First-principles data

When AgAl2Pd6 [Fmmm] is calculated with PBEsol+DMFT, the computed E_gap is 0.00 eV.
When La substituting for Ba in BaPdAlSi2 [I-4m2] (1 in 5) is calculated with PBEsol, the density of states within about 0.4 eV of the Fermi energy is 0.247 states/eV per atom.
We ran PBEsol on CHf2Sb [P6_3/mmc] and found that its average volume per atom is 16.9 A^3/atom.
When a (100) surface slab of MoTa3W2 (ca. 8 Å thick, in the ordered crystal's own setting) is calculated with HSE06, the computed E_gap is 0.00 eV.
When a neutral P-on-Ga antisite defect in GaOPS3 [P1] (36-atom supercell, elemental reference states) is calculated with HSE06, the formation energy is 3.28 eV.
We ran MACE-MPA-0 (machine-learned potential) on CoFe3NiPt5 [Pm] and found that its vt (polycrystal) is 2.451 km s⁻¹ and its ΘD (elastic) is 339.8 K.
When the (110) surface of Zn3S2Se [Cmc21] (3.8 Å film) is calculated with HSE06, the computed E_gap is 4.07 eV.
We ran r2SCAN on a neutral Cu monovacancy (site 3 of 3) in Cu5Ga4Mg2 [Fmmm] (supercell size: 33 atoms) and found that its density of states within about 0.4 eV of the Fermi energy is 0.267 states/eV per atom.
We ran HSE12s on Co2CuZr2 [P4/mbm] and found that its density of states within about 0.2 eV of the Fermi energy is 0.747 states/eV per atom.
We ran PBEsol on substitutional Sr on the Np site in H3Np [P-3m1] (sublattice concentration 1/12) and found that its substitutional energy is -0.67 eV.
When the (001) surface of wolframite-type FeMoO4 [P2/c] (7.3 Å film) is calculated with HSE06 (remark: doubtful: it includes the strain energy of another functional's geometry), the surface energy σ is 0.56 J/m^2.
When the (101) surface of Sr2PdGa10 [I4/mmm] (4.3 Å film) is calculated with PBEsol, the surface energy σ is 0.93 J/m^2.